Crystal  Space group  Case  Functional  Remark  Result
Al4YN5  R-3m, No. 166  -  DFT (PBEsol)  -  directionally averaged hole effective mass (harmonic mean) 0.454 mₑ
ordered Mg0.5Zn0.5O  Cm, No. 8  Cm chemical order, 44% hetero-pairs  PBE+D3(BJ)  doubtful: it includes the strain energy of another functional's geometry  total energy with respect to the Cm configuration with 56% unlike-atom pairs 1.168 meV/atom